Calculated properties

With r²SCAN, we obtain for Te on O's site in monoclinic HfO2 [P21/c] (on the O site with 3 Hf neighbours at a mean 2.08 Å, net spin 1 μB at charge +1 and 0 μB at charge 0) (remark: it has rearranged away from the named sites; one charge is never the lowest (negative U); this method missed its lab check) a (1+/0) CTL above the VBM of 2.00 eV and a (1+/0) CTL below the CBM of 2.58 eV.